Crystal; System; Functional; Remark; ⁴⁵Sc isotropic hfc constant [MHz]; ⁴⁵Sc dipolar hyperfine coupling constant T (A_∥ = a_iso + 2T) [MHz]
c-silicon; scandium interstitial defect (Sc_i), charge 0, spin 3/2, about Td symmetry, nucleus: Sc with 10 Si at 2.50 to 2.79 Å, part of the defect and with the most spin; DD-PBE0 on HSE06 geometries; "transition-metal guests' couplings missed their lab check; the ground state is unsure; sensitive to the k-mesh; the orbital term is left out, and may be large"; -10.2; 0.00
m-hafnium oxide; scandium substitutional on hafnium (ScHf), charge 0, spin 1/2, about C1 symmetry, nucleus: Sc with 7 O at 2.05 to 2.33 Å, part of the defect, 2.19 Å from the atom with the most spin; HSE06 hybrid DFT; "transition-metal guests' couplings missed their lab check; a lower, rearranged state exists"; -11.9; -0.29